{"compound": "LiHo3Ge2O8F2", "space_group": "C2/c", "method": "r2SCAN meta-GGA", "⟨V_Bader⟩(Li) [Å3]": 3.5, "⟨V_Bader⟩(Ho) [Å3]": 12.6, "⟨V_Bader⟩(Ge) [Å3]": 7.6, "⟨V_Bader⟩(O) [Å3]": 13.8, "⟨V_Bader⟩(F) [Å3]": 13.5}
{"compound": "Ba4Ti3O10", "space_group": "I4/mmm", "method": "r2SCAN meta-GGA", "⟨V_Bader⟩(Ba) [Å3]": 21.6, "⟨V_Bader⟩(Ti) [Å3]": 7.0, "⟨V_Bader⟩(O) [Å3]": 12.7}
{"compound": "Y3Pd2Ga4", "space_group": "C2/m", "method": "r2SCAN meta-GGA", "⟨V_Bader⟩(Y) [Å3]": 16.9, "⟨V_Bader⟩(Pd) [Å3]": 24.4, "⟨V_Bader⟩(Ga) [Å3]": 21.0}
{"compound": "ScV6Sn6", "space_group": "P6/mmm", "method": "r2SCAN meta-GGA", "⟨V_Bader⟩(Sc) [Å3]": 12.2, "⟨V_Bader⟩(V) [Å3]": 12.8, "⟨V_Bader⟩(Sn) [Å3]": 24.4}
{"compound": "YScInGa", "space_group": "P4mm", "method": "r2SCAN meta-GGA", "⟨V_Bader⟩(Y) [Å3]": 17.8, "⟨V_Bader⟩(Sc) [Å3]": 13.0, "⟨V_Bader⟩(In) [Å3]": 31.4, "⟨V_Bader⟩(Ga) [Å3]": 27.7}
{"compound": "GaTi5Se8", "space_group": "P1", "method": "r2SCAN meta-GGA", "⟨V_Bader⟩(Ga) [Å3]": 26.3, "⟨V_Bader⟩(Ti) [Å3]": 10.3, "⟨V_Bader⟩(Se) [Å3]": 28.2}
{"compound": "Sc3PdSi2", "space_group": "Pnma", "method": "r2SCAN meta-GGA", "⟨V_Bader⟩(Sc) [Å3]": 12.1, "⟨V_Bader⟩(Pd) [Å3]": 22.8, "⟨V_Bader⟩(Si) [Å3]": 27.3}
{"compound": "SrCuAlSe3", "space_group": "P21/m", "method": "r2SCAN meta-GGA", "⟨V_Bader⟩(Sr) [Å3]": 19.2, "⟨V_Bader⟩(Cu) [Å3]": 12.9, "⟨V_Bader⟩(Al) [Å3]": 5.9, "⟨V_Bader⟩(Se) [Å3]": 31.9}
{"compound": "Gd3OsO7", "space_group": "Amm2", "method": "r2SCAN meta-GGA", "⟨V_Bader⟩(Gd) [Å3]": 14.4, "⟨V_Bader⟩(Os) [Å3]": 10.7, "⟨V_Bader⟩(O) [Å3]": 13.2}
{"compound": "Sc5Ni4Zn", "space_group": "P4/mmm", "method": "r2SCAN meta-GGA", "⟨V_Bader⟩(Sc) [Å3]": 11.1, "⟨V_Bader⟩(Ni) [Å3]": 20.8, "⟨V_Bader⟩(Zn) [Å3]": 22.9}
{"compound": "B2 RuGa", "method": "r2SCAN meta-GGA", "⟨V_Bader⟩(Ru) [Å3]": 16.2, "⟨V_Bader⟩(Ga) [Å3]": 10.8}
{"compound": "Ca2Pd5InGe2", "space_group": "P4/mbm", "method": "r2SCAN meta-GGA", "⟨V_Bader⟩(Ca) [Å3]": 13.2, "⟨V_Bader⟩(Pd) [Å3]": 21.3, "⟨V_Bader⟩(In) [Å3]": 18.8, "⟨V_Bader⟩(Ge) [Å3]": 15.9}
{"compound": "LiNb3Cl8", "space_group": "Cmce", "method": "r2SCAN meta-GGA", "⟨V_Bader⟩(Li) [Å3]": 3.7, "⟨V_Bader⟩(Nb) [Å3]": 13.8, "⟨V_Bader⟩(Cl) [Å3]": 29.6}
{"compound": "V5Zn", "space_group": "C2/m", "method": "r2SCAN meta-GGA", "⟨V_Bader⟩(V) [Å3]": 12.9, "⟨V_Bader⟩(Zn) [Å3]": 15.8}
{"compound": "LaY2Ni", "space_group": "Pnma", "method": "r2SCAN meta-GGA", "⟨V_Bader⟩(La) [Å3]": 30.1, "⟨V_Bader⟩(Y) [Å3]": 25.7, "⟨V_Bader⟩(Ni) [Å3]": 31.0}
{"compound": "Rh2UO6", "space_group": "P42/mnm", "method": "r2SCAN meta-GGA", "⟨V_Bader⟩(Rh) [Å3]": 11.8, "⟨V_Bader⟩(U) [Å3]": 14.2, "⟨V_Bader⟩(O) [Å3]": 11.4}
{"compound": "Cs2AgHgBr5", "space_group": "Cmc21", "method": "r2SCAN+rVV10", "⟨V_Bader⟩(Cs) [Å3]": 37.6, "⟨V_Bader⟩(Ag) [Å3]": 25.0, "⟨V_Bader⟩(Hg) [Å3]": 22.2, "⟨V_Bader⟩(Br) [Å3]": 38.6}
{"compound": "La2Mg2Ru", "space_group": "C2/c", "method": "r2SCAN meta-GGA", "⟨V_Bader⟩(La) [Å3]": 29.0, "⟨V_Bader⟩(Mg) [Å3]": 16.7, "⟨V_Bader⟩(Ru) [Å3]": 41.6}
{"compound": "KTlBeF6", "space_group": "P21/m", "method": "r2SCAN meta-GGA", "⟨V_Bader⟩(K) [Å3]": 18.2, "⟨V_Bader⟩(Tl) [Å3]": 13.6, "⟨V_Bader⟩(Be) [Å3]": 1.3, "⟨V_Bader⟩(F) [Å3]": 13.6}
{"compound": "Mg3(TeO3)2Br2", "space_group": "C2/m", "method": "r2SCAN+rVV10", "⟨V_Bader⟩(Mg) [Å3]": 5.4, "⟨V_Bader⟩(Te) [Å3]": 20.3, "⟨V_Bader⟩(Br) [Å3]": 39.0, "⟨V_Bader⟩(O) [Å3]": 15.9}
{"compound": "Au2SeCl6", "space_group": "C2/c", "method": "r2SCAN+rVV10", "⟨V_Bader⟩(Au) [Å3]": 26.0, "⟨V_Bader⟩(Se) [Å3]": 14.0, "⟨V_Bader⟩(Cl) [Å3]": 27.8}
{"compound": "Mn3Pt4Au", "space_group": "Pmmm", "method": "r2SCAN meta-GGA", "⟨V_Bader⟩(Mn) [Å3]": 10.3, "⟨V_Bader⟩(Pt) [Å3]": 18.4, "⟨V_Bader⟩(Au) [Å3]": 16.8}
{"compound": "Ca7Sb3N2", "space_group": "I4/mmm", "method": "r2SCAN+rVV10", "⟨V_Bader⟩(Ca) [Å3]": 14.3, "⟨V_Bader⟩(Sb) [Å3]": 51.8, "⟨V_Bader⟩(N) [Å3]": 19.1}
{"compound": "LaY6Se8", "space_group": "Fm-3m", "method": "r2SCAN+rVV10", "⟨V_Bader⟩(La) [Å3]": 21.8, "⟨V_Bader⟩(Y) [Å3]": 16.0, "⟨V_Bader⟩(Se) [Å3]": 32.7}